Calculations on a neutral gadolinium monovacancy (V_Gd) in GdRu3B2 (P6/mmm) (cell size N_atoms = 36) with DFT (PBEsol) yield a mean radial shift ⟨Δr⟩ of the defect's first neighbours (negative if inward) of -0.015 Å and a largest displacement of a host atom of 0.399 Å.
With rMS-RPBEl, we obtain for the (010) facet of ordered In0.2Al0.8As0.4Sb0.6 (Cm) (6.4-Å-thick slab) an ionization potential (IP) of 5.04 eV.
Calculations on a neutral zirconium monovacancy (V_Zr) (next to 3 C and 3 N) in Hf2Zr3C2N3 (Cm) (30-atom supercell, referenced to the pure elements) with r2SCAN meta-GGA yield a ΔEf of 5.38 eV.
Calculations on a chlorine-on-sulfur substitution (Cl_S) (site 3 of 4) in CsIn5S8 (C2/m) (Cl doping level: 4.17%) with N12 yield a theoretical largest spacing between adjacent energy levels near the Fermi level of 1.410 eV and a theoretical HOMO-LUMO energy gap ΔEHL of 0.000 eV.
Calculations on RbLiCl2 (Cmcm) with DFT (PBEsol) yield a heat of formation of -1.94 eV atom⁻¹.
Calculations on the (010) facet of PtNi2Ag3O6 (C2/m) (13.5-Å-thick slab) with r2SCAN meta-GGA yield a γ_surf of 1.00 J m-2.
Calculations on the (0001) surface of PdNi2 (P-3m1) (12.4 Å film) with r²SCAN+rVV10 yield a N(E) within ~0.2 eV of EF of 1.009 states/eV per atom, a spin polarization near EF of -64.76 % and a largest on-site spin moment of 0.983 Bohr magnetons.
Calculations on Ba5Mg (P4/mmm) with PET-MAD-S 1.6 (machine-learned potential) (remark: without LO-TO splitting) yield a maximum zone-center phonon frequency (no LO-TO splitting) of 148 1/cm.